formula; space group; system; theory; remark; result
orthorhombic Hf1 O2; Pca2_1; Si_Hf-Mg_Hf associate; PBE0; "some electrons of Mg_Hf–Si_Hf(-4) may be the host's own; Mg_Hf–Si_Hf(-4) may not be converged"; transition level above valence band (-3/-4) 5.90 eV
monoclinic O8 Rb1 V3 (001) surface; P2_1/m; Rb termination above 2 O; r²SCAN; -; computed gap at face 2.31 eV
monoclinic Ge2 Mg1 Mn1 O6 (001) surface; C2/c; 2 O termination above O; r²SCAN+U; -; "filled surface states above valence top 0.38 eV; tensile surface stress averaged over directions 1.7 N/m"
orthorhombic H6 Mg2 Na2 Ni1 (110) surface; Pnma; NaH termination above NaMg2H2, from the bulk band edges; r²SCAN; -; electron affinity 1.09 eV
trigonal Eu1 O8 Tc2; P-3m1; -; HSE06; -; computed layer band gap 0.77 eV
wurtzite GaN; P6_3mc; Co_Ga; HSE06; -; emission width at 300 K (electron capture at charge 0) 0.48 eV
hexagonal As1 Ba1 Pd1 (0001) surface; P-6m2; a half layer of Ba termination above PdAs; r²SCAN+rVV10; -; outer atoms move out from slab middle (Ba) -0.41 Å
trigonal B12 Ba1 H12 (10-10) surface; P31c; H (out of BH2) termination above a half layer of H, BH (out of BH2) and BH, from the bulk band edges; HSE06; -; ionization energy 8.40 eV